DD-PBE0 on HSE06 geometries predicts that the Al–Ta complex (Al_Zr–Ta_Zr) in m-zirconium oxide (charge -1, spin 1/2, about C1 symmetry, nucleus: Zr with 7 O at 2.04 to 2.28 Å, 3.4 Å from the atom with the most spin) (remark: hardly checked against measurements for such a metal; the isotropic part is numerically unsure by about 3 MHz; the isotropic part lacks core polarization) has an isotropic ⁹¹Zr hyperfine coupling a of -12.9 MHz.